PdAl (space group P213) was studied in r2SCAN meta-GGA, where its electronic density of states near the Fermi level (within about 0.4 eV) equals 0.256 states/eV per atom.